Simulation summary

In3GaAs3P (Pmm2) by PET-OMAD-S+D3(BJ) (machine-learned potential) → ω_max(Γ) of the simulation cell 327.4 cm-1, E_mix (ref. In3GaP4 and In3GaAs4, both Pmm2) 3.889 meV/atom
MnAg2AuS4 (I-42m), (001) biaxial strain, ε = -0.5% by DFT-HSE06 → volume 22.2 Å^3/atom
Cs2LiSb (F-43m) by DFT-PBEsol (remark: doubtful) → mean clamped-ion dielectric constant 8.855, directionally averaged long-wavelength refractive index 2.976
Ag2SiS3 (Cmc2_1) by DFT-HSE06 → theoretical bandgap energy 2.43 eV
Zn5S2Se2Te (R3m), (10-10) biaxial strain, ε = +1.5% by HSE12+SOC → theoretical bandgap energy 1.08 eV
Fr3HBrCl (C2/m) by rMS-RPBEl → effective mass of electrons 0.48 m_0
Sb4O2S2TeSe (Cm) by optB88-vdW → theoretical Eg (direct) 0.749 eV
CsBaCO3F (P-6m2) by SCAN+rVV10 → effective mass of electrons 0.54 m_0
CsAuF4 (Immm) by DFT-r2SCAN → mean clamped-ion dielectric constant 2.508, directionally averaged long-wavelength refractive index 1.584
Sr2CuZnO4 (P4/mmm), (001) biaxial strain, ε = +1% by optB88-vdW → theoretical bandgap energy 0.00 eV
YScIn2N4 (Pmm2), -3% uniaxial strain along [001] by PET-OMat-S+D3(BJ) (machine-learned potential) → strain energy 10.62 meV/atom, uniaxial stress (tension positive) -9.025 GPa
YGe3 (Pm-3m) by DFT-PBEsol → lowest optical phonon frequency at Γ (imaginary shown as negative) 36.55 cm-1